DFT results

crystal; space group; system; theory; remark; result
CsZnSb; F-43m; -; r²SCAN+D3(BJ); -; mean atomic volume 34.4 A^3/atom
Ir3Zn; P4/mmm; -; DFT-PBEsol; -; "electronic density of states near the Fermi level (within about 0.2 eV) 0.670 states/eV per atom; ⟨v_F⟩ 5.226 10⁵ m/s; G_VRH 140.3 GPa; Hill-averaged Young's modulus 361.3 GPa; c11 565.8 GPa; c12 129.9 GPa"
InAl3N2As2; Cm, monoclinic; -; DFT-r2SCAN; -; mean atomic volume 17.3 A^3/atom
HfTiSe2Te2; P3m1; +2% biaxial strain in the (0001) plane, other dimensions held; rVV10; -; lowest zone-center optical phonon frequency (negative if imaginary) 19.97 cm^-1
Co2AgAl; P3m1, trigonal; under uniaxial strain of +2% in the [1-100] direction; rMS-RPBEl; -; magnetic moment 0.87 μB/atom
ZrZnInAl; Pmmm, orthorhombic; -; DFT-r2SCAN; -; "total EPC strength λ 0.185; conduction-electron mean free path at 300 K 21.76 nm"
Pb2BO3Br; P321, trigonal; -; PET-OMAD-S (machine-learned potential); without LO-TO splitting; top zone-centre optical mode 1177 cm^-1
Cu2CoGeSe4; I-42m; -; DFT-r2SCAN; doubtful: it includes the strain energy of another functional's geometry; formation energy per atom -0.30 eV/atom
ScPdSi; P63/mmc, hexagonal; in the unit cell of LaPdSi; DFT (LDA); -; electronic density of states near the Fermi level (within about 0.2 eV) 0.916 states/eV per atom
Zr3C2N; I4/mmm, tetragonal; -; PET-OMAD-S (machine-learned potential); without LO-TO splitting; top zone-centre optical mode 590 cm^-1
CsRbLi4Sb2; Pmm2, orthorhombic; -; TASK; doubtful; CBM effective mass 0.37 m_0
Hf3ZrBi2P2; P3m1, trigonal; -; r²SCAN+SOC; -; formation energy per atom -0.95 eV/atom